Q: What does r2SCAN+rVV10 give for GaPtSc₂ (space group P4/mmm)?
A: The DOS near E_F (about ±0.2 eV) is 0.400 states/eV per atom and the mean carrier speed at the Fermi energy is 5.629 10⁵ m/s.